Calculated properties

* a free-standing (001) film of 8 cation layers cut from polar orthorhombic (Pca21) Hf0.5Zr0.5O2, polar axis c, Hf and Zr in alternate planes, 1×2 cell, with 1 × (O²⁻ added on the positive face and O²⁻ taken off on the negative face) per 53 Å² cell: r2SCAN+rVV10 (remark: not checked against measurements) Δd_3,4/d_bulk (cation layers counted from the positive-polarization face) -1.0 %, Δd_5,6/d_bulk (cation layers counted from the positive-polarization face) 0.0 %, Δd_6,7/d_bulk (cation layers counted from the positive-polarization face) 0.6 %